Relaxed structures from a DFT study of the ligand transfer F* + Si(CH3)3(NMe2) → NMe2* + SiF(CH3)3, which hands NMe2 to a top Zr atom (originally bonded to 5 F and 3 O) on fluorinated monoclinic ZrO2(-111), with 18.0 F per nm²

They can include metastable forms and reference structures, such as a clean host or a free molecule. Learned potentials proposed many of the starting structures, and made any amorphous part.

A slab (C5F48H15NO48SiZr36), relaxed in r2SCAN+rVV10 with the first 48 atoms held:
154
Lattice="11.9703 0 0 -4.9808 11.1149 0 0 0 30" pbc="T T F"
F 9.416 1.998 6.005
F 3.769 5.708 6.004
F -1.879 9.416 6
F 6.556 1.361 6.582
F 0.907 5.067 6.582
F 7.224 8.771 6.582
F 2.499 2.951 6.812
F 8.819 6.657 6.812
F 3.168 10.36 6.813
F -0.054 2.424 6.918
F 6.268 6.127 6.92
F 0.618 9.832 6.919
F 1.662 0.015 7.116
F 7.983 3.722 7.116
F 2.332 7.427 7.116
F 10.669 0.321 7.457
F 5.018 4.027 7.457
F -0.633 7.733 7.457
Zr 9.733 2.516 7.792
Zr 4.082 6.221 7.793
Zr -1.568 9.925 7.79
O 4.276 0.652 7.855
O -1.375 4.358 7.854
O 4.945 8.062 7.856
Zr 6.382 0.217 8.083
Zr 0.73 3.923 8.081
Zr 7.05 7.628 8.082
Zr 3.832 2.529 8.253
Zr -1.818 6.235 8.253
Zr 4.502 9.94 8.254
F 8.421 0.907 8.529
F 2.77 4.612 8.528
F -2.88 8.319 8.529
Zr 0.496 0.382 8.725
Zr 6.815 4.087 8.724
Zr 1.165 7.793 8.724
F 1.828 2.098 8.913
F 8.149 5.802 8.914
F 2.499 9.507 8.915
O 5.924 2.207 8.965
O 0.273 5.912 8.964
O 6.593 9.617 8.966
O -0.662 2.122 9.224
O 5.658 5.827 9.225
O 0.008 9.533 9.225
O 8.57 3.279 9.473
O 2.92 6.984 9.473
O -2.73 10.69 9.473
O 3.853 2.962 10.196
O -1.799 6.676 10.196
O 4.521 10.377 10.208
O 6.664 0.242 10.527
O 1.005 3.944 10.506
O 7.323 7.657 10.518
O 0.223 0.289 10.843
O 6.546 3.991 10.84
O 0.894 7.702 10.838
Zr 5.559 2.019 11.128
Zr -0.093 5.725 11.121
Zr 6.218 9.437 11.145
O 4.252 0.462 11.311
Zr -0.283 2.363 11.332
O -1.401 4.167 11.295
Zr 6.038 6.069 11.333
O 4.92 7.87 11.318
Zr 0.39 9.775 11.34
Zr 8.61 3.543 11.538
Zr 2.955 7.241 11.54
Zr -2.692 10.95 11.543
O 9.723 1.737 11.569
O 4.072 5.44 11.558
O -1.575 9.148 11.569
Zr 2.772 3.884 11.742
Zr -2.88 7.589 11.747
Zr 8.434 0.171 11.776
O 1.782 1.909 12.03
O 8.097 5.616 12.029
O 2.456 9.312 12.041
O 7.326 1.956 12.385
O 1.664 5.66 12.358
O -3.975 9.373 12.374
O 4.476 2.939 12.674
O -1.175 6.632 12.676
O 5.137 10.331 12.72
O -0.246 2.643 13.396
O 6.066 6.322 13.404
O 0.431 10.048 13.406
O 8.995 3.803 13.643
O 2.661 0.085 13.665
O 3.314 7.449 13.652
O 2.402 3.704 13.896
O -3.244 7.396 13.899
O 3.071 11.096 13.941
F 0.177 0.121 13.967
F 6.499 3.809 13.965
F 0.84 7.517 13.961
Zr 1.514 1.831 14.135
Zr 7.835 5.525 14.145
Zr 2.187 9.22 14.142
F 5.539 1.305 14.354
F -0.09 4.994 14.356
F 6.26 8.678 14.372
Zr 4.485 3.374 14.625
Zr -1.157 7.071 14.62
Zr 5.189 10.783 14.696
Zr 7.6 1.989 14.755
Zr 1.953 5.697 14.783
Zr -3.676 9.393 14.788
O 9.7 1.566 14.98
O 4.05 5.255 15.023
O -1.568 8.958 14.983
Zr -1.41 3.401 15.084
Zr 4.915 7.087 15.084
Zr -0.728 10.807 15.105
F 3.289 1.883 15.431
F -2.341 5.575 15.43
F 4.006 9.202 15.364
F 0.338 2.182 15.746
F 6.678 5.899 15.756
F 1.035 9.6 15.762
F 8.374 3.483 15.944
F 2.728 7.179 15.974
F -2.842 10.848 15.994
F 5.788 3 16.081
F 0.178 6.659 16.066
F 6.637 10.324 16.056
F 7.33 0.905 16.282
F 1.776 4.541 16.282
F 8.178 8.219 16.288
F 4.591 0.207 16.892
F -1.119 3.861 16.898
F 5.235 7.575 16.892
H 4.471 11.021 16.921
H 0.886 0.897 17.925
H 4.811 9.584 17.935
C 4.311 10.549 17.948
H 3.225 10.412 17.984
H 9.234 2.178 18.195
H 7.054 9.155 18.481
H 0.26 2.263 18.849
C 0.628 1.236 18.929
N 9.766 0.274 18.978
H 7.978 1.369 19.144
C 9.057 1.538 19.07
H 1.55 1.259 19.517
C 6.892 9.436 19.523
Si 11.345 0.097 19.717
H 9.377 2.092 19.953
H 6.164 8.742 19.95
H -4.132 9.285 20.049
C 11.175 0.537 21.524
H 10.937 1.591 21.68
H 0.147 0.343 22.041
H 5.417 11.056 22.007

A slab (C5F48H15NO48SiZr36), relaxed in r2SCAN+rVV10 with the first 48 atoms held:
154
Lattice="11.9703 0 0 -4.9808 11.1149 0 0 0 30" pbc="T T F"
F 9.416 1.998 6.005
F 3.769 5.708 6.004
F -1.879 9.416 6
F 6.556 1.361 6.582
F 0.907 5.067 6.582
F 7.224 8.771 6.582
F 2.499 2.951 6.812
F 8.819 6.657 6.812
F 3.168 10.36 6.813
F -0.054 2.424 6.918
F 6.268 6.127 6.92
F 0.618 9.832 6.919
F 1.662 0.015 7.116
F 7.983 3.722 7.116
F 2.332 7.427 7.116
F 10.669 0.321 7.457
F 5.018 4.027 7.457
F -0.633 7.733 7.457
Zr 9.733 2.516 7.792
Zr 4.082 6.221 7.793
Zr -1.568 9.925 7.79
O 4.276 0.652 7.855
O -1.375 4.358 7.854
O 4.945 8.062 7.856
Zr 6.382 0.217 8.083
Zr 0.73 3.923 8.081
Zr 7.05 7.628 8.082
Zr 3.832 2.529 8.253
Zr -1.818 6.235 8.253
Zr 4.502 9.94 8.254
F 8.421 0.907 8.529
F 2.77 4.612 8.528
F -2.88 8.319 8.529
Zr 0.496 0.382 8.725
Zr 6.815 4.087 8.724
Zr 1.165 7.793 8.724
F 1.828 2.098 8.913
F 8.149 5.802 8.914
F 2.499 9.507 8.915
O 5.924 2.207 8.965
O 0.273 5.912 8.964
O 6.593 9.617 8.966
O -0.662 2.122 9.224
O 5.658 5.827 9.225
O 0.008 9.533 9.225
O 8.57 3.279 9.473
O 2.92 6.984 9.473
O -2.73 10.69 9.473
O 3.852 2.961 10.197
O -1.799 6.674 10.196
O 4.52 10.373 10.209
O 6.661 0.241 10.523
O 1.006 3.946 10.508
O 7.322 7.657 10.516
O 0.223 0.288 10.841
O 6.544 3.99 10.839
O 0.894 7.701 10.839
Zr 5.56 2.018 11.127
Zr -0.095 5.725 11.122
Zr 6.221 9.435 11.142
O 4.253 0.461 11.314
Zr -0.285 2.361 11.331
O -1.399 4.166 11.298
Zr 6.036 6.067 11.333
O 4.921 7.873 11.32
Zr 0.389 9.773 11.342
Zr 8.608 3.54 11.539
Zr 2.954 7.246 11.542
Zr -2.693 10.949 11.543
O 9.72 1.736 11.561
O 4.069 5.441 11.557
O -1.578 9.147 11.567
Zr 2.769 3.884 11.744
Zr -2.884 7.589 11.748
Zr 8.428 0.173 11.772
O 1.779 1.908 12.03
O 8.096 5.614 12.027
O 2.45 9.315 12.044
O 7.323 1.954 12.384
O 1.667 5.662 12.363
O -3.979 9.373 12.373
O 4.476 2.939 12.677
O -1.178 6.637 12.675
O 5.149 10.352 12.721
O -0.257 2.619 13.398
O 6.062 6.305 13.401
O 0.421 10.031 13.411
O 9.005 3.803 13.636
O 3.331 7.478 13.65
O 2.663 0.084 13.66
O 2.398 3.694 13.896
O -3.253 7.393 13.897
O 3.068 11.092 13.926
F 0.177 0.106 13.989
F 6.5 3.797 13.968
F 0.843 7.508 13.959
Zr 1.513 1.819 14.138
Zr 7.834 5.515 14.144
Zr 2.181 9.218 14.157
F 5.534 1.283 14.342
F -0.097 4.983 14.338
F 6.235 8.666 14.351
Zr 4.487 3.367 14.622
Zr -1.16 7.07 14.618
Zr 5.172 10.784 14.686
Zr 7.58 1.965 14.789
Zr 1.938 5.68 14.789
Zr -3.701 9.378 14.8
O 9.686 1.554 15.017
O 4.042 5.246 15.016
O -1.594 8.949 15.001
Zr -1.416 3.39 15.073
Zr 4.907 7.081 15.074
Zr -0.742 10.793 15.103
F 3.292 1.879 15.43
F -2.35 5.582 15.423
F 3.993 9.253 15.417
F 0.342 2.186 15.746
F 6.67 5.887 15.752
F 1.003 9.573 15.763
F 8.361 3.492 15.931
F 2.709 7.184 15.949
F -2.88 10.855 15.985
F 5.819 2.942 16.066
F 0.177 6.637 16.057
F 6.575 10.289 16.058
F 7.363 0.808 16.271
F 1.774 4.525 16.286
F 8.133 8.205 16.292
F 4.581 0.207 16.886
F -1.088 3.924 16.86
F 5.184 7.527 16.889
H 3.169 8.898 17.725
H 9.152 2.389 17.948
H -0.484 1.814 18.01
H 0.027 0.155 18.347
N 9.913 0.479 18.439
H 6.43 8.892 18.416
H 2.178 10.121 18.528
C 11.293 0.936 18.628
H 7.961 1.269 18.615
C 8.999 1.597 18.683
C 2.975 9.388 18.677
H 2.595 8.625 19.361
C 5.982 9.016 19.402
Si 4.513 10.164 19.391
H -0.472 1.231 19.67
H 9.156 2.047 19.675
H 5.678 8.023 19.744
H 6.749 9.382 20.087
H 8.204 0.124 21.25
C 4.147 10.662 21.163
H 9.936 0.143 21.593
H 4.035 9.77 21.785

A slab (C5F48H15NO48SiZr36), relaxed in r2SCAN+rVV10 with the first 48 atoms held:
154
Lattice="11.9703 0 0 -4.9808 11.1149 0 0 0 30" pbc="T T F"
F 9.416 1.998 6.005
F 3.769 5.708 6.004
F -1.879 9.416 6
F 6.556 1.361 6.582
F 0.907 5.067 6.582
F 7.224 8.771 6.582
F 2.499 2.951 6.812
F 8.819 6.657 6.812
F 3.168 10.36 6.813
F -0.054 2.424 6.918
F 6.268 6.127 6.92
F 0.618 9.832 6.919
F 1.662 0.015 7.116
F 7.983 3.722 7.116
F 2.332 7.427 7.116
F 10.669 0.321 7.457
F 5.018 4.027 7.457
F -0.633 7.733 7.457
Zr 9.733 2.516 7.792
Zr 4.082 6.221 7.793
Zr -1.568 9.925 7.79
O 4.276 0.652 7.855
O -1.375 4.358 7.854
O 4.945 8.062 7.856
Zr 6.382 0.217 8.083
Zr 0.73 3.923 8.081
Zr 7.05 7.628 8.082
Zr 3.832 2.529 8.253
Zr -1.818 6.235 8.253
Zr 4.502 9.94 8.254
F 8.421 0.907 8.529
F 2.77 4.612 8.528
F -2.88 8.319 8.529
Zr 0.496 0.382 8.725
Zr 6.815 4.087 8.724
Zr 1.165 7.793 8.724
F 1.828 2.098 8.913
F 8.149 5.802 8.914
F 2.499 9.507 8.915
O 5.924 2.207 8.965
O 0.273 5.912 8.964
O 6.593 9.617 8.966
O -0.662 2.122 9.224
O 5.658 5.827 9.225
O 0.008 9.533 9.225
O 8.57 3.279 9.473
O 2.92 6.984 9.473
O -2.73 10.69 9.473
O 3.853 2.962 10.198
O -1.798 6.675 10.196
O 4.522 10.377 10.206
O 6.661 0.242 10.524
O 1.006 3.946 10.509
O 7.323 7.656 10.515
O 0.223 0.289 10.841
O 6.545 3.991 10.84
O 0.894 7.701 10.839
Zr 5.559 2.019 11.128
Zr -0.093 5.725 11.123
Zr 6.222 9.434 11.138
O 4.253 0.462 11.314
Zr -0.283 2.363 11.333
O -1.401 4.168 11.297
Zr 6.036 6.069 11.333
O 4.92 7.871 11.313
Zr 0.39 9.774 11.342
Zr 8.609 3.542 11.539
Zr 2.955 7.245 11.543
Zr -2.692 10.95 11.543
O 9.723 1.736 11.569
O 4.07 5.441 11.559
O -1.576 9.148 11.568
Zr 2.771 3.885 11.745
Zr -2.88 7.589 11.745
Zr 8.429 0.172 11.768
O 1.783 1.908 12.03
O 8.096 5.617 12.027
O 2.452 9.313 12.041
O 7.325 1.956 12.383
O 1.667 5.663 12.364
O -3.977 9.37 12.371
O 4.479 2.94 12.679
O -1.176 6.634 12.677
O 5.138 10.331 12.71
O -0.245 2.646 13.394
O 6.06 6.317 13.403
O 0.426 10.037 13.409
O 8.989 3.806 13.648
O 2.661 0.082 13.664
O 3.328 7.472 13.655
F 0.176 0.119 13.947
O 2.402 3.7 13.898
O -3.247 7.397 13.896
O 3.07 11.093 13.924
F 6.501 3.805 13.973
F 0.843 7.51 13.967
Zr 1.515 1.826 14.135
Zr 7.83 5.53 14.14
Zr 2.184 9.222 14.151
F 5.54 1.291 14.351
F -0.096 4.991 14.354
F 6.244 8.673 14.365
Zr 4.49 3.371 14.627
Zr -1.159 7.068 14.623
Zr 5.186 10.779 14.672
Zr 7.597 1.975 14.767
Zr 1.945 5.687 14.79
Zr -3.683 9.391 14.788
O 9.701 1.556 14.96
O 4.046 5.251 15.025
O -1.576 8.952 14.992
Zr -1.415 3.394 15.078
Zr 4.908 7.089 15.09
Zr -0.734 10.801 15.111
F 3.292 1.882 15.429
F -2.351 5.574 15.431
F 3.996 9.244 15.41
F 0.326 2.16 15.738
F 6.674 5.896 15.756
F 1.021 9.59 15.766
F 8.397 3.445 15.965
F 2.719 7.18 15.966
F 6.634 10.327 16.033
F -2.848 10.849 15.991
F 5.813 2.966 16.073
F 0.175 6.648 16.068
F 7.371 0.845 16.272
F 1.766 4.525 16.283
F 8.157 8.216 16.284
F 4.586 0.21 16.894
F -1.092 3.873 16.883
F 5.202 7.557 16.899
H 9.728 0.016 17.132
H 0.73 2.08 18.076
C 9.374 0.102 18.201
H 8.955 1.104 18.292
H 6.422 9.296 18.314
H 3.578 10.488 18.281
H 1.485 0.617 18.719
C 0.937 1.524 18.991
H 10.03 3.078 19.066
C 5.865 9.596 19.208
N 5.418 10.978 19.154
H 5.006 8.922 19.297
H 1.602 2.138 19.605
Si 11.333 1.124 19.921
C 10.262 2.647 20.04
H 6.506 9.44 20.076
H 9.324 2.442 20.563
H -1.175 3.415 20.606
C -0.174 0.528 21.631
H -4.395 10.858 21.611
H 10.929 0.148 22.174
H 0.243 1.359 22.205

A slab (C2F47H6NO48Zr36), relaxed in r2SCAN+rVV10 with the first 48 atoms held:
140
Lattice="11.9703 0 0 -4.9808 11.1149 0 0 0 30" pbc="T T F"
F 9.416 1.998 6.005
F 3.769 5.708 6.004
F -1.879 9.416 6
F 6.556 1.361 6.582
F 0.907 5.067 6.582
F 7.224 8.771 6.582
F 2.499 2.951 6.812
F 8.819 6.657 6.812
F 3.168 10.36 6.813
F -0.054 2.424 6.918
F 6.268 6.127 6.92
F 0.618 9.832 6.919
F 1.662 0.015 7.116
F 7.983 3.722 7.116
F 2.332 7.427 7.116
F 10.669 0.321 7.457
F 5.018 4.027 7.457
F -0.633 7.733 7.457
Zr 9.733 2.516 7.792
Zr 4.082 6.221 7.793
Zr -1.568 9.925 7.79
O 4.276 0.652 7.855
O -1.375 4.358 7.854
O 4.945 8.062 7.856
Zr 6.382 0.217 8.083
Zr 0.73 3.923 8.081
Zr 7.05 7.628 8.082
Zr 3.832 2.529 8.253
Zr -1.818 6.235 8.253
Zr 4.502 9.94 8.254
F 8.421 0.907 8.529
F 2.77 4.612 8.528
F -2.88 8.319 8.529
Zr 0.496 0.382 8.725
Zr 6.815 4.087 8.724
Zr 1.165 7.793 8.724
F 1.828 2.098 8.913
F 8.149 5.802 8.914
F 2.499 9.507 8.915
O 5.924 2.207 8.965
O 0.273 5.912 8.964
O 6.593 9.617 8.966
O -0.662 2.122 9.224
O 5.658 5.827 9.225
O 0.008 9.533 9.225
O 8.57 3.279 9.473
O 2.92 6.984 9.473
O -2.73 10.69 9.473
O 3.856 2.976 10.192
O -1.801 6.662 10.202
O 4.52 10.367 10.206
O 6.657 0.25 10.526
O 1.011 3.949 10.518
O 7.335 7.653 10.533
O 0.23 0.279 10.847
O 6.545 3.998 10.846
O 0.893 7.701 10.84
Zr 5.543 2.029 11.135
Zr -0.08 5.718 11.118
Zr 6.217 9.442 11.157
O 4.239 0.458 11.291
Zr -0.287 2.357 11.339
O -1.392 4.166 11.32
O 4.919 7.876 11.306
Zr 0.387 9.781 11.34
Zr 6.043 6.073 11.356
O 9.7 1.74 11.533
Zr 8.614 3.555 11.545
Zr 2.96 7.257 11.54
Zr -2.686 10.941 11.536
O 4.08 5.451 11.583
O -1.582 9.131 11.584
Zr 2.788 3.88 11.749
Zr 8.445 0.169 11.753
Zr -2.88 7.554 11.755
O 1.8 1.902 12.013
O 2.442 9.326 12.032
O 8.098 5.607 12.062
O 7.306 1.967 12.385
O 1.672 5.673 12.378
O -3.987 9.353 12.415
O 4.45 2.909 12.681
O -1.158 6.601 12.679
O 5.187 10.368 12.715
O -0.294 2.486 13.378
O 6.114 6.418 13.421
O 0.427 10.115 13.403
O 3.309 7.515 13.645
O 2.605 0.038 13.667
O 8.931 3.758 13.662
O 8.051 0.007 13.906
O 2.36 3.699 13.891
O -3.21 7.351 13.934
F 6.391 3.835 14.008
F 0.83 7.542 13.961
Zr 1.45 1.828 14.095
Zr 2.16 9.254 14.14
Zr 7.801 5.486 14.209
F 0.181 0.051 14.32
F -0.083 4.926 14.434
F 5.517 1.379 14.453
Zr 7.622 2.053 14.617
Zr -1.141 7.037 14.612
F 6.239 8.817 14.56
Zr 4.391 3.388 14.677
Zr 1.982 5.727 14.719
Zr -3.578 9.36 14.684
Zr 5.099 10.842 14.735
O 4.055 5.328 14.871
O -1.51 8.937 14.946
O 9.638 1.646 15.014
Zr 4.905 7.156 15.117
Zr -0.743 10.837 15.142
F 3.215 1.83 15.415
Zr -1.456 3.437 15.357
F 3.91 9.28 15.422
F -2.315 5.558 15.498
F 0.427 2.448 15.771
F 6.647 5.988 15.791
F 1.017 9.648 15.767
F 8.097 3.675 15.856
F 2.708 7.203 15.945
F -2.827 10.756 16.02
F 0.185 6.634 16.078
F 7.344 1.043 16.224
F 5.451 3.186 16.274
F 1.978 4.599 16.277
F 8.094 8.356 16.279
F 5.937 10.665 16.454
F 4.565 0.216 16.931
F 5.114 7.559 16.948
N 10.347 3.359 17.328
H 0.178 4.48 17.335
H 8.624 2.209 17.714
C -0.505 3.98 18.023
C 9.403 2.746 18.244
H 0.079 3.238 18.578
H -0.874 4.741 18.719
H 9.929 2.043 18.9
H 8.929 3.51 18.871
